DFT results

DFT (LDA) run on Cs2HgGeBr6 in P4/mmm, no. 123, -3% biaxial strain in the (001) plane finished: density of states within about 0.4 eV of the Fermi energy = 0.078 states/eV per atom
rev-vdW-DF2 run on AlB5N6 in Amm2, no. 38 finished: unit-cell edge length a = 6.421 angstrom, lattice parameter b = 2.594 angstrom, lattice parameter c = 13.77 angstrom, crystallographic density Dx = 2.390 g/cc, average nearest-neighbor distance ⟨dNN⟩ = 1.477 angstrom, minimum first-shell distance around B = 1.379 angstrom
r2SCAN+D3(BJ) run on BiSbSeTe2 in R3m, no. 160 finished: calculated band gap Eg = 0.2 eV
DFT-PBEsol run on MgCdCu2O4 in Pm finished: net spin moment = 0.2 μ_B/atom
GW (G0W0@LDA) run on CaMg2Sb2 in P-3m1, +1% uniaxial strain along [11-20], other dimensions held finished: calculated band gap Eg = 1.3 eV
DFT (LDA) run on HfSi5N8 in I-4, no. 82 (remark: doubtful: it includes the strain energy of another functional's geometry) finished: ΔHf = -1.3 eV per atom
rSCAN run on NiAl5 in C2/m, no. 12 (remark: doubtful: it includes the strain energy of another functional's geometry) finished: ΔHf = -0.2 eV per atom
DFT-PBE run on gold(I) chloride, isolated sheet finished: calculated band gap Eg = 2.2 eV
rev-vdW-DF2 run on Co3SSe2 in P4/nmm, no. 129 finished: largest local spin magnetic moment μ_spin = 0.265 Bohr magnetons
rev-vdW-DF2 run on SnGeTe4 in Cmc21 finished: unit-cell edge length a = 4.258 angstrom, lattice parameter b = 14.64 angstrom, lattice parameter c = 11.94 angstrom, crystallographic density Dx = 6.264 g/cc, average nearest-neighbor distance ⟨dNN⟩ = 2.814 angstrom, minimum first-shell distance around Sn = 2.917 angstrom
PET-OMAD-S (machine-learned potential) run on NbSiC2 in Pm, no. 6 (remark: without LO-TO splitting) finished: ω_max(Γ) = 877 1/cm
DFT-PBEsol run on ZrNb4C2N3 in R3m, no. 160, +1.6% biaxial strain in the (0001) plane, other dimensions held finished: calculated band gap Eg = 0.0 eV
SevenNet-l3i5 (machine-learned potential) run on KBiO2 in P63/mmc, no. 194 (remark: without LO-TO splitting) finished: ω_max(Γ) = 410 1/cm
DFT-PBEsol run on Ti3Co3Ge2Si in P-6, no. 174, -2% biaxial strain in the (0001) plane finished: perpendicular strain ε⊥ along the (0001) normal = 2.009 %
DFT-PBEsol run on Pb7SnS4Se4 in Cmmm, no. 65 finished: unit-cell edge length a = 8.456 angstrom, lattice parameter b = 16.89 angstrom, lattice parameter c = 6.010 angstrom, crystallographic density Dx = 7.788 g/cc, average nearest-neighbor distance ⟨dNN⟩ = 2.971 angstrom, minimum first-shell distance around Pb = 2.979 angstrom
SevenNet-l3i5 (machine-learned potential) run on Co6HfZr2Si6 in C2/m, no. 12, +2% biaxial strain in the (100) plane finished: E_strained − E_unstrained = 7.969 meV/atom, half-trace of the in-plane stress tensor (compression negative) = 4.660 GPa